Calculated properties

With DFT-PBEsol, we obtain for (Ca, Sn)-codoped w-AlN with Ca on 12.5% and Sn on 12.5% of cation sites (zero stress, one Al36Ca6Sn6N48 special quasirandom structure (SQS)) a longitudinal sound velocity v33^D of 8.71 km s⁻¹.